At the r2SCAN+rVV10 level, the reaction Hf(NO3)4 → Hf(NO3)3* + NO3* on Cu2O(100) with 5.6 bridging OH per 100 Å² (model for the native oxide on copper) (in-plane cell area 1.43 nm²) shows a Bader atomic charge of the Cu atom taking part in the reaction, at the transition state of 0.48 e and a Bader atomic charge of the Hf atom taking part in the reaction, at the transition state of 2.68 e.

At the r2SCAN+rVV10 level, the reaction Hf(OtBu)4 → Hf(OtBu)3* + OtBu* (Hf(OtBu)4 = tetrakis(tert-butoxo)hafnium) at a full inhibitor layer of acetylacetone (enol) (bound by Hacac → C5H7O2* + ½ H2; 2.7 per nm²) on clean Cu(111) (in-plane cell area 1.48 nm²) (remark: an unconfirmed saddle; the inhibitors move aside, over an unknown barrier) shows a Bader atomic charge of the Cu atom taking part in the reaction, at the transition state of 0.40 e, a Bader atomic charge of the Hf atom taking part in the reaction, at the transition state of 2.67 e and a Bader atomic charge of the O atom taking part in the reaction, at the transition state of -1.15 e.